First-principles data

| Crystal | Space group | Case | Theory | Formation energy E_f [eV] |
|---|---|---|---|---|
| Cu2 Pt9 Ti1 | No. 123 | neutral platinum vacancy (site 3 of 4), relative to the pure elements, supercell of 48 atoms | MACE-MPA-0 (machine-learned potential) | 1.5 |
| La2Pd4Ge3Si | P-4m2 | neutral La vacancy, 30-atom cell, from the pure elements | r2SCAN meta-GGA | 4.6 |